First-principles data

## Gd2Ag2In in P4/mbm, on the lattice of Gd2Ni2In
r2SCAN meta-GGA results
net magnetic moment μ: 3.01 μB/atom

## KAg3HgC6N6 in P312
HSE06 hybrid DFT results
atomic volume: 21.8 Å³/atom

## BaCd2 in Imma
HISS results
atomic volume: 32.6 Å³/atom

## C6H11NO2 in Pna2_1, at 4 GPa
HSE06+D3 results
remark: doubtful: the cell isn't fully relaxed
theoretical minimum vertical band gap: 6.475 eV
hole effective mass mh* harmonically averaged over directions: 1.664 m₀

## V6Cu3Ag in Amm2, -1% biaxial strain in the (100) plane
SevenNet-0 (machine-learned potential) results
remark: doubtful: it relaxed to a cell whose proportions differ from the given one's by over 8%
elastic strain energy: 1.997 meV atom⁻¹
⟨σ∥⟩ (tension positive): -2.409 GPa

## Ti3HfC4 in Cmmm, -1% biaxial strain in the (001) plane
r2SCAN meta-GGA results
atomic volume: 10.6 Å³/atom

## ZnHgSSe in P3m1, -3% biaxial strain in the (10-10) plane
vdW-DF-C09 results
theoretical electronic band gap: 0.47 eV

## Pt3Mn4 in R3, at 10 GPa
HSE06 hybrid DFT results
remark: not the ground state; doubtful
atomic volume: 14.8 Å³/atom

## Nb2Cu in I4/mcm
DFT (PBEsol) results
density of electronic states g(E) within roughly 0.2 eV on either side of the Fermi level: 0.889 states/eV per atom

## FeSbO4 in I4_1md, +1.2% biaxial strain in the (001) plane
PET-OMat-S (machine-learned potential) results
elastic strain energy: 2.789 meV atom⁻¹
⟨σ∥⟩ (tension positive): 3.175 GPa

## GeBr2 in P6_3mc
MS2 results
hole effective mass mh* harmonically averaged over directions: 1.761 m₀

## NbPtAg3Pd in C2/m
HSEsol results
density of electronic states g(E) within roughly 0.4 eV on either side of the Fermi level: 0.525 states/eV per atom

## K2TaNbO6 in Fm-3m
DFT (PBEsol) results
relative energy vs. the Cm polymorph: 2.38 meV atom⁻¹

## PdCoNi2Ge2 in P-6m2
PET-OMat-S (machine-learned potential) results
formation energy per atom: -0.17 eV per atom

## ErZrBi in P4/nmm, at 6 GPa
DFT (PBEsol) results
unit-cell edge length a: 4.288 Å
lattice parameter c: 7.977 Å
mass per unit volume: 10.59 g cm⁻³
mean nearest-neighbour distance: 3.054 Å
min. Er–1NN distance: 3.076 Å
longest Er bond length in the first coordination shell: 3.442 Å

## Hf2MoSnTe6S2 in P2/m
r²SCAN+rVV10 results
⟨d⟩ from the Mo site to its 6 NNs: 2.629 Å

## CuFeBr2I2 in P1, -2% biaxial strain in the (010) plane
HSE06 hybrid DFT results
net magnetic moment μ: 0.00 μB/atom

## C4H6 in C2/m
DFT-LDA results
effective mass of electrons: 0.86 m₀

## YPdSi in P6_3/mmc
OFR2 results
density of electronic states g(E) within roughly 0.2 eV on either side of the Fermi level: 0.862 states/eV per atom

## PAt3 in R-3, +1.5% biaxial strain in the (0001) plane, other dimensions held
PET-MAD-S 1.6+D3(BJ) (machine-learned potential) results
remark: doubtful: it relaxed to a cell whose proportions differ from the given one's by over 8%
elastic strain energy: 1.368 meV atom⁻¹
⟨σ∥⟩ (tension positive): 0.314 GPa

## V3CP in Cmcm, +1% biaxial strain in the (001) plane, other dimensions held
r2SCAN meta-GGA results
density of electronic states g(E) within roughly 0.2 eV on either side of the Fermi level: 0.706 states/eV per atom
elastic strain energy: 3.330 meV atom⁻¹
⟨σ∥⟩ (tension positive): 4.714 GPa

## Na2TaBiO6 in R3
DFT (PBEsol) results
theoretical electronic band gap: 1.25 eV

## Ba2NiPtS6 in P3m1
r2SCAN meta-GGA results
remark: doubtful: so small a gap may close between the k-points
theoretical electronic band gap: 0.09 eV

## CrMn2Al5 in I4/mmm
SevenNet-l3i5 (machine-learned potential) results
G_Hill: 45.11 GPa
modulus of elasticity (Hill average): 119.5 GPa
stiffness matrix element C11: 171.7 GPa
stiffness matrix element C12: 97.95 GPa
stiffness matrix element C13: 92.51 GPa
stiffness matrix element C33: 129.6 GPa

## CuCdSn4O6 in Pm
HSE06 hybrid DFT results
remark: doubtful: a missing or small moment may come from starting with too little spin, or none
maximum spin magnetic moment on a single atom: 0.000 μ_B

## C7H5F2NO in P21
DD-r²SCANH results
theoretical minimum vertical band gap: 6.911 eV

## Nb2V3Mo in R-3m
DFT-LDA results
remark: doubtful: the average over energy may be far from the value at the Fermi level itself, and can even change the other way
density of electronic states g(E) within roughly 0.2 eV on either side of the Fermi level: 0.875 states/eV per atom

## TiTa4Fe5 in P4/mmm, +2.4% biaxial strain in the (001) plane
DFT (PBEsol) results
theoretical electronic band gap: 0.00 eV

## Ni3AuSn2 in P63/mmc
vdW-DF-cx results
remark: doubtful: it includes the strain energy of another functional's geometry
formation energy per atom: -0.11 eV per atom

## CrRu2MgZn in Pmmn
DFT (PBEsol) results
density of electronic states g(E) within roughly 0.4 eV on either side of the Fermi level: 0.782 states/eV per atom

## Cd2PbO4 in Pbam
optPBE-vdW results
formation energy per atom: -1.16 eV per atom

## W2O5 in C2/c
r2SCAN meta-GGA results
min. W–1NN distance: 1.846 Å
longest W bond length in the first coordination shell: 2.105 Å